Q: What does BEEF-vdW on rev-vdW-DF2 geometries give for an ordered monolayer of the thiol C10H5F17S (R-SH → RS* + H*, R = 1H,1H,2H,2H-perfluorodecyl, H* on a surface anion) on pristine (101̄0) face of AlN (surface density 2.16 molecules per nm², 1 in each cell) (remark: this kind of calculation missed its lab check; such changes were mostly too negative)?
A: The Φ_coated − Φ_uncoated (step in E_vac at zero band bending) is -0.55 eV.

Q: What does rev-vdW-DF2 give for an ordered monolayer of the phosphonic acid C6H6F9O3P (R-PO(OH)2 → RPO3H* + ½ H2, R = 1H,1H,2H,2H-perfluorohexyl) on clean tantalum (110) surface (surface density 3.72 molecules per nm², 2 in each cell) (remark: this kind of calculation missed its lab check; such changes were mostly too negative)?
A: The Φ_coated − Φ_uncoated is -0.38 eV.

Q: What does BEEF-vdW on rev-vdW-DF2 geometries give for an ordered monolayer of the sulfonic acid C8H18O3S (R-SO3H → RSO3* + ½ H2, R = octyl) on pristine (110) face of NiAl (surface density 3.46 molecules per nm², 2 in each cell) (remark: this kind of calculation missed its lab check; such changes were mostly too negative)?
A: The Φ_coated − Φ_uncoated is -0.68 eV.

Task: estimate the r2SCAN+rVV10 on rev-vdW-DF2 geometries result for an ordered monolayer of the phosphonic acid C4H11O3P (R-PO(OH)2 → RPO3H* + H*, R = butyl, H* on a surface anion) on unpassivated (110) face of rutile-structured TiO₂ (surface density 5.23 molecules per nm², 2 in each cell) (remark: this kind of calculation missed its lab check; sensitive to the slab's thickness; such changes were mostly too negative; not every molecule is bonded to the surface; protons moved, so the layer isn't quite the equation's product).
Answer: Φ_coated − Φ_uncoated (step in E_vac at zero band bending) -1.66 eV

Task: estimate the rev-vdW-DF2 result for an ordered monolayer of the aminosilane C12H29NSi (O-H* + R-SiMe2(NMe2) → O-SiMe2R* + HNMe2, R = octyl) on 4H-SiC(0001), with one OH on each top Si atom (3.05 molecules per nm², 1 per cell) (remark: this kind of calculation missed its lab check; on the hexagonally stacked one of this polytype's two terraces; such changes were mostly too negative; the uncoated slab has two close forms, which differ in work function).
Answer: Φ_coated − Φ_uncoated (step in E_vac at zero band bending) -0.08 eV

Task: estimate the rev-vdW-DF2 result for an ordered monolayer of the alcohol C4H10O (R-OH → RO* + ½ H2, R = butyl) on clean copper (100) surface (surface density 4.51 molecules per nm², 2 in each cell) (remark: this kind of calculation missed its lab check; such changes were mostly too negative).
Answer: Φ_coated − Φ_uncoated -1.17 eV

Task: estimate the BEEF-vdW on rev-vdW-DF2 geometries result for an ordered monolayer of the thiol C4H10S (R-SH → RS* + ½ H2, R = butyl) on clean palladium (111) surface (surface density 4.36 molecules per nm², 2 in each cell) (remark: this kind of calculation missed its lab check; r2SCAN+rVV10's magnetism here may be an artefact; such changes were mostly too negative).
Answer: Φ_coated − Φ_uncoated -1.52 eV

Task: estimate the optB88-vdW on rev-vdW-DF2 geometries result for an ordered monolayer of the carboxylic acid C12H24O3 (R-COOH → RCOO* + ½ H2, R = 11-hydroxyundecyl) on pristine (100) face of TiN (surface density 4.48 molecules per nm², 2 in each cell) (remark: this kind of calculation missed its lab check; such changes were mostly too negative; noisy by about 0.05 eV).
Answer: Φ_coated − Φ_uncoated 0.15 eV

Q: What does optB88-vdW on rev-vdW-DF2 geometries give for an ordered monolayer of the amine C4H11N (R-NH2 → RNH2*, R = butyl) on bare MgO(100) (4.55 molecules per nm², 2 per cell) (remark: this kind of calculation missed its lab check; such changes were mostly too negative)?
A: The Φ_coated − Φ_uncoated (step in E_vac at zero band bending) is -1.55 eV.